{"compound": "Sr2GeO4", "space_group": "I4/mmm", "method": "PBEsol", "remark": "doubtful: it relaxed to a cell whose proportions differ from the given one's by over 8%", "average volume per atom [Å3/atom]": 13}
{"compound": "CrGaSe3", "space_group": "Cmc2_1, no. 36", "method": "r2SCAN", "remark": "doubtful: it includes the strain energy of another functional's geometry", "heat of formation [eV atom⁻¹]": -0.8}
{"compound": "niobium oxide dibromide (NbOBr2)", "system": "Sb_Nb center in a sheet, substituted fraction x = 1/8", "method": "PBEsol", "EA [eV]": 5.0}
{"compound": "Sc4FeTe", "space_group": "C2/c, no. 15", "system": "(010) slab, 12.1 Å thick film", "method": "HISS", "calculated energy band gap [eV]": 0.0}